Calculations on the etch step (*NH)SiF(CH3)2 + HF(g) → *NH2 + SiF2(CH3)2(g) (HF breaking the last Si-N back bond) on (101) surface of α-cristobalite SiO₂ with a single-silanol density of 4.9 nm⁻² (supercell cross-section 1.63 nm²) with HSE06-D3(BJ)//r²SCAN+rVV10 with a ωB97M-V cluster correction (remark: not checked against measurements) yield a binding energy of the reactant to the surface (negative if bound) of -0.31 eV, an overall reaction energy (isolated reactants to isolated products) of -0.49 eV, a ΔE_rxn from isolated reactants to adsorbed products (before desorption) of -0.97 eV and a desorption energy of the gas-phase product of 0.48 eV.